Calculated properties

## a-SiO2 (4.1 OH/nm²), reaction O-H* + Mo(cht)(CO)3 → O-Mo(CO)3(cht·H)* (Mo(cht)(CO)3 = tricarbonyl(cycloheptatriene)molybdenum) at a full inhibitor layer of trimethoxy(propyl)silane (bound by Si(nPr)(OMe)3 + H* → SiC5H13O2* + CH4O; 2.8 per nm²), less one molecule per cell,, 1.45 nm² cell, gas at 10 Pa
transition-state theory on optB88-vdW//r2SCAN+rVV10 results
remark: not checked against measurements; an unconfirmed saddle; one patch of a glass that a learned potential made; the product can fall back, so it assumes a further step that takes 1 s; the slab has a lower form; with estimated vibrations
common logarithm of the net per-site reaction rate in s⁻¹ at 150 °C, competition from other reactions ignored: -7.7
common logarithm of the net per-site reaction rate in s⁻¹ at 250 °C, competition from other reactions ignored: -8.8
common logarithm of the net per-site reaction rate in s⁻¹ at 350 °C, competition from other reactions ignored: -9.7